DFT results

| crystal | symmetry | case | theory | remark | result |
|---|---|---|---|---|---|
| amorphous In-Ga oxide (In:Ga = 1:2) | - | O atom (bonded to 1 In and 2 Ga; 3.73 Å from the defect) at interstitial H (charge -1; as a hydroxyl; nearest metals Ga at 2.4 Å, Ga at 2.5 Å, Ga at 2.8 Å, In at 2.9 Å and In at 3.2 Å) | r2SCAN | such values missed their lab check; a learned potential made the glass; metals trap two of the electrons, and in HSE06 such forms are almost never as stable as charge +1; includes a lasting rearrangement of the glass | C_Q(¹⁷O) 4.80 MHz; asymmetry parameter of the nuclear quadrupole interaction 0.73 |
| non-crystalline In–Ga–Zn oxide with [In]:[Ga]:[Zn] = 2:3:1 | - | O atom (bonded to 1 In and 2 Ga; 3.90 Å from the defect) at an O vacancy (charge 0; the missing O was bonded to 2 In and 2 Ga; nearest metals In at 1.9 Å, Ga at 1.9 Å, Ga at 2.4 Å, In at 2.4 Å and In at 3.6 Å) | r2SCAN | such values missed their lab check; a learned potential made the glass | C_Q(¹⁷O) 5.75 MHz; asymmetry parameter of the nuclear quadrupole interaction 0.68 |
| rutile GeO2 | #136 | substitutional N impurity at the O site, M_tot = 1 μ_B at q = 0, M_tot = 0 μ_B at q = -1 | DD-r2SCAN + one-dimensional multiphonon theory with HSE06 coupling | other routes probably dominate; such values missed their lab check badly, and real capture can be far faster | hole capture cross section by direct multiphonon emission at room temperature for the defect in charge state -1 9.7e-19 cm² |
| hexagonal Re | #194 | freestanding [0001]-oriented nanowire, 0.65 nm in diameter,, 10 atoms in one repeat length | PBEsol + non-self-consistent spin-orbit coupling on rescaled r2SCAN geometries | - | g(EF), electronic density of states per atom at the Fermi level 0.944 states/(eV atom) |
| Ir_i in amorphous Si2N2O | - | net charge -1, Fermi energy at midgap, cell average over ground-state sites | DD-PBE0 on r2SCAN geometries | not checked against measurements; a learned potential made the glass; the guest binds to a flaw of the glass in some cells | solution energy relative to an isolated Ir atom -4.19 eV |
| Sc/V co-substituted Hf0.5Zr0.5O2 (monoclinic, P21/c) with cation fractions of 9.38% and 9.38%, respectively | - | stress-free, Hf13Zr13Sc3V3O64 SQS supercell, one configuration | r2SCAN+rVV10 | - | mean Sc charge state from Bader partitioning, positive for electron loss 2.12 e; mean Hf charge state from Bader partitioning, positive for electron loss 2.72 e; mean Zr charge state from Bader partitioning, positive for electron loss 2.68 e; mean V charge state from Bader partitioning, positive for electron loss 2.37 e; mean O charge state from Bader partitioning, positive for electron loss -1.31 e |
| the aqueous cleavage of the Al-As bond of Al(OH)2(H2O)-AsH2 (a cluster model of AlAs) by HCl | - | 3 further explicit waters, etchant at 1 mol/L, its parts already together, direct path with no adduct | ωB97M-V/SMD//B3LYP-D4 | this method missed its lab check; includes the metal's uptake of water; the metal may hold too few waters | ΔG of the reactant complex vs. separated reactants (25 °C) -25.3 kJ mol⁻¹; Gibbs energy at 25 °C of the hydrogen-transfer transition state TS1 with respect to the infinitely separated reactants 20.5 kJ mol⁻¹; relative Gibbs free energy of the intermediate at 25 °C (bond not yet cleaved, nothing new on the metal centre apart from water, separated reactants = 0) -66.9 kJ mol⁻¹; Gibbs energy of TS II relative to the separated reactants, Al–Cl bond formation and Al–As bond cleavage, 25 °C -37.4 kJ mol⁻¹; G_rel of the product complex (25 °C, reference: infinitely separated reactants) -98.1 kJ mol⁻¹ |
| Fe_4/ML-MoSe2 (ML = monolayer) | - | adsorbed without reacting with the surface | HSE06+D3(BJ)//r2SCAN+rVV10 | the same calculation in r2SCAN+rVV10 missed its lab check; rests on an intact structure that is metastable against reacting with the surface; the program warned about an electronic state; the flat form isn't level | energy of the heaped or upright form relative to the flat-lying form 0.04 eV |
| LaCl3(10-10) facet | - | reaction La(OiPr)3* → La vacancy + La(OiPr)3(g) at a top La atom (originally bonded to 8 Cl), 1.96 nm² surface cell | HSE06-D3(BJ)//r2SCAN+rVV10 | not checked against measurements | ΔE_des of the etch product 5.23 eV |
| Zn2SnO4 (P4122) doped to 1.5×10²¹ cm⁻³ with Ce on the Zn sublattice (6.25% of sites) | - | periodic supercell, dopant charge state q = 0, site next to 4 O, undoped r2SCAN cell parameters, site point group 2, SOC not included | TASK on r2SCAN geometries | the same calculation in HSE06 missed its lab check | calculated Eg(doped) − Eg(undoped), taken between host-like band edges 0.110 eV |
| oxygen vacancy in amorphous tin–zinc oxide (Sn:Zn atomic ratio 2:1) | - | 12 electron-trapping sites sampled, Fermi level at the CBM | r2SCAN | a learned potential made the glass; not checked against measurements | site fraction with stable q = +2 92 %; site fraction with stable q = 0 8 % |
| porous OSG (SiCOH) with CH3/Si = 2/3 (Si27C18O45H54 cell) | - | reaction Si-CH3 + CH3OH → Si-OCH3 + CH4 of one molecule with one Si-CH3 bond, one representative 1.84 Å Si–C bond, first shell of attacked Si: 3 O + 1 C, of leaving C: 3 H + 1 Si at 109°, 111° and 112° from the bond, values for the reacted structure | r2SCAN+rVV10 | the glass is a bond-switching model | atoms-in-molecules (AIM) charge on the Si undergoing attack 3.26 e; Bader charge on the O atom of the molecule -1.39 e |
| reaction Sc(Me-amd)2* → Sc(Me-amd)* + Me-amd* on Sc/Si-terminated ScSi(010) (axes c < a < b) | - | Me-amd: N,N'-dimethylacetamidinate | RPBE//rev-vdW-DF2 | the saddle has no imaginary mode on a rigid slab; the barrier may be too low, as DFT didn't follow the whole path; the saddle is mainly another motion than the bond's breaking | activation energy (Ea) relative to the adsorbed reactant state 2.55 eV |
| amorphous Ga2O3 (a-Ga2O3) | - | O atom (bonded to 3 Ga; 3.97 Å from the defect) (the higher in coupling of 2 such) at an O vacancy holding one H (charge -1; as H on metal; the missing O was bonded to 3 Ga; nearest metals Ga at 1.7 Å, Ga at 1.9 Å, Ga at 2.1 Å, Ga at 3.1 Å and Ga at 3.3 Å) | HSE06 on r2SCAN geometries | such values missed their lab check; a learned potential made the glass; metals trap two of the electrons; includes a lasting rearrangement of the glass | C_Q(¹⁷O) 6.01 MHz |
| reaction TiI* → Ti* + I* on Al-terminated γ-TiAl(110) precovered with 17.5 Al per nm² | - | surface cell area 1.37 nm² | harmonic transition-state theory on optB88-vdW//rev-vdW-DF2 | the same calculation in rev-vdW-DF2 missed its lab check on clean surfaces' barriers | log10(kf/s⁻¹) at 200 °C 2.4; log10(kf/s⁻¹) at 300 °C 4.1; log10(kf/s⁻¹) at 400 °C 5.3; log10 kb (s⁻¹ per site, unit coverages) at 300 °C 10.0 |
| aqueous cleavage of the Ga-O bond of Ga(OH)2(H2O)-OIn(OH)2(H2O) (a cluster model of an oxide of In, Ga, Zn or Sn, such as IGZO or ITO) by HF with H3O⁺ | - | 3 more waters included explicitly, 1 mol dm⁻³ etchant with its components already associated, metal first takes up the new ligand | LC-ωPBE-D3(BJ)/SMD//B3LYP-D4 | this method missed its lab check; the change with temperature is unreliable; the metal has fewer neighbors than in many solids, so may react far more easily than its film; the metal may hold too few waters; ωB97M-V's barriers on metals are below measured ones; forms with a further bridge, which can be much lower, were left out | base-10 logarithm of the per-bond Eyring rate in s⁻¹ at 80 °C and a pre-associated etchant concentration of 1 mol L⁻¹ 8.1 |
| 4H-CSi | #186 | complex formed by a substitutional vanadium impurity at the Si site and the H interstitial, 4H polytype, charge -1, spin 1/2, on the hexagonal site of Si, about Cs symmetry, nucleus: C with 3 Si at 1.85 to 1.88 Å and 1 V at 1.97 Å, 1.97 Å from the atom with the most spin | PBEsol on HSE06 geometries | a mean over unlike nuclei or directions | isotropic ¹³C hyperfine coupling constant -12.4 MHz; b(¹³C) (where A∥ = a + 2b) 0.16 MHz; N↑ − N↓ in the atom's Voronoi cell -0.014 electrons |
| α-SiO2 (cristobalite) (101) functionalized with 4.9 NH2 groups per nm² | - | etch step (*O)3Si(OH) + H2O(g) + H2O(g) → (*O)2Si(OH)2 + *OH + H2O(g) (H2O breaking the Si-O back bond, with a second H2O as the proton's relay), 1.63 nm² surface cell | transition-state theory on HSE06-D3(BJ)//r2SCAN+rVV10 with a ωB97M-V cluster correction | r2SCAN+rVV10 missed its lab check on barriers; a lower path may exist; the surface is metastable, as it has a lower form | log₁₀ of the surface reaction rate constant k (s⁻¹) from the adsorbed state at 25 °C -17.7; log₁₀ of the surface reaction rate constant k (s⁻¹) from the adsorbed state at 250 °C -5.2; log₁₀ of the surface reaction rate constant k (s⁻¹) from the adsorbed state at 600 °C 1.4 |
| O vacancy near the interface of HfO2/SiO2 on Si(001) (model 2) | - | 0.3 Å into the amorphous HfO2 from interface 3, the second interface of SiO2 with HfO2, at a site bonded to 3 Hf, Fermi level at the VBM of Si, against O2 molecules | r2SCAN | one site in one model; not checked against measurements | formation energy for a defect charge of +1 6.45 eV; formation energy for a defect charge of 0 6.92 eV |
| GaAl3P4 | P-43m | Fe on Al's site, an ordered alloy | HSE06 | - | Fe–P nearest-neighbour bond length for charge 0 2.36 angstrom; Δr(Fe) from the lattice site, q = 0 0.00 angstrom; Fe–P nearest-neighbour bond length for charge -1 2.38 angstrom; Δr(Fe) from the lattice site, q = -1 0.00 angstrom |
| HfZrO4 | Pc | Al on Hf's site next to Ta on Hf's site, polar orthorhombic phase, Hf and Zr in alternate (001) planes, charge +1, spin 1/2, about C1 symmetry, nucleus: Hf with 7 O at 2.05 to 2.27 Å, 3.72 Å from the atom with the most spin | HSE06 | the isotropic part lacks core polarization | isotropic hyperfine coupling constant of ¹⁷⁷Hf -5.15 MHz; ¹⁷⁷Hf anisotropic hyperfine parameter b (A∥ = a + 2b) 0.18 MHz |
| SnF4(001) facet | - | ligand transfer F* + AlCl(CH3)2 → Cl* + AlF(CH3)2, which hands Cl to a top Sn atom (originally bonded to 6 F), 1.65 nm² surface cell | r2SCAN+rVV10 | - | Cl-Sn separation at the saddle point (bond formed in the reaction) 2.31 angstrom; Al-F separation at the saddle point (bond formed in the reaction) 2.33 angstrom; r(Al-Cl) at the TS, bond broken 2.78 angstrom; r(F-Sn) at the TS, bond broken 2.26 angstrom; lower bound for the TS imaginary mode (magnitude) 123 1/cm |
| the gas-phase protolysis Ti(CH3)Cl3 + (CH3)3CNH2 → Ti((CH3)3CNH)(CH3)Cl2 + HCl | - | - | PBE0-D3(BJ)//ωB97X-D3(BJ) | the same calculation in ωB97M-V missed its lab check on activation energies; the saddle lies below the separated products | enthalpic barrier at 298 K from infinitely separated reactants along the singlet reaction path 44.3 kJ mol⁻¹ |
| wurtzite ZnO | P63mc | Cu on Zn's site next to Li on Zn's site, charge 0, spin 1, about Cs symmetry, nucleus: Zn with 4 O at 1.95 to 2.04 Å, 3.23 Å from the atom with the most spin, mean of 2 alike | r2SCAN on HSE06 geometries | the isotropic part lacks core polarization | isotropic part of the zinc-67 hyperfine coupling -4.21 MHz; axial hyperfine parameter b(⁶⁷Zn) (where A∥ = a + 2b) -0.68 MHz |
| reactant complex of the gas-phase abstraction Pt(acac)2 + O → Pt(CH3C(O)CHC(CH2)O)(acac) + OH | - | triplet; acac: acetylacetonate | r2SCAN-D4//ωB97X-D3(BJ) | not checked against measurements | enthalpy minus the summed enthalpies of the isolated reactants, all at 298 K -44.0 kJ mol⁻¹ |
| amorphous ternary oxide containing indium and zinc in a mole ratio of 1 to 2 | - | Zn atom (with a share of the trapped electrons; neighbours O at 1.92, 2.03 and 2.09 Å; nearest metal Zn at 2.58 Å; 1.6 Å from the defect) at an O vacancy (charge 0; the missing O was bonded to 3 In and 2 Zn; nearest metals Zn at 1.6 Å, In at 1.9 Å, In at 2.4 Å, Zn at 2.4 Å and In at 2.7 Å) | HSE06 ΔSCF on r2SCAN geometries | not checked against measurements; a learned potential made the glass; includes a lasting rearrangement of the glass | Zn 2p XPS binding energy shift vs. the mean over Zn atoms in the defect-free film -0.28 eV |
| AlN(10-10), with one NH2 on each top Al and one H on each top N | - | reaction N-AlMe(OiPr)* + NH2 → N-Al(NH2)(OiPr)* + Me (ligand's substitution by a radical; following N-H* + AlMe2(OiPr) → N-AlMe(OiPr)* + CH4; the grafted Al is bonded to one N and one NH2 of the surface), 0.93 nm² cell | ωB97M-V//r2SCAN+rVV10 | not checked against measurements | Ea from the adsorbed state 1.30 eV; saddle-point energy relative to the separated reactants 0.94 eV; reverse barrier from the adsorbed products 2.35 eV |
| the aqueous conversion of [Hf(C6H4NO2)(OH)(H2O)5]²⁺ (dodecahedral, singlet, ligand bound by 1 carboxyl O and 1 ring N) to [Hf(C6H5NO2)(OH)2(H2O)3]²⁺ (octahedral, singlet, ligand bound by 1 carboxyl O, protonated at ring N) | - | balanced by liquid water; ligand, in any protonation state: picolinate | ωB97M-V/SMD//B3LYP-D4 with no outer waters | not checked against measurements | standard ΔG at 25 °C 5.6 kJ mol⁻¹ |
| amorphous ternary oxide containing indium and zinc in a mole ratio of 1 to 3 | - | O atom (bonded to 2 In and 2 Zn at 1.96 to 2.26 Å), pristine structure from quench run 5 | LAK on r2SCAN geometries | such values missed their lab check; a learned potential made the glass; the sign means little, as η is near 1 | C_Q(¹⁷O) 2.56 MHz |
| substitutional bismuth on an tantalum site in a-TaB2 | - | arithmetic mean over sites | PBEsol on r2SCAN geometries | not checked against measurements; a learned potential made the glass | substitution energy relative to bulk Bi and bulk Ta 5.58 eV |
| polar orthorhombic (Pca21) Hf0.5Zr0.5O2 | - | (101) film at 0% biaxial strain, one quasi-random Hf16Zr16O64 cell, uniform polarization reversal with the polar and spacer layers swapping roles | r2SCAN+rVV10 | not checked against measurements | ½ΔP on switching, c-axis component 53.8 μC/cm²; spontaneous polarization in the film thickness direction 38.8 μC/cm² |
| ferroelectric orthorhombic HfO2 | - | complex formed by a substitutional Mg impurity at the Hf site and a substitutional Mg impurity at the Hf site, charge -1, spin 1/2, about C1 symmetry, nucleus: Hf with 7 O at 2.04 to 2.50 Å, 3.25 Å from the atom with the most spin | DD-PBE0 on HSE06 geometries | this charge is never the stable one; the electron may be partly the host's own; the isotropic part lacks core polarization | isotropic hyperfine coupling constant of ¹⁷⁷Hf 0.11 MHz; ¹⁷⁷Hf anisotropic hyperfine parameter b (A∥ = a + 2b) 2.21 MHz |